First-principles data

Q: What does r2SCAN give for Sc₃S₄ (I4/mmm)?
A: The magnetic moment is 0.0 μB per atom.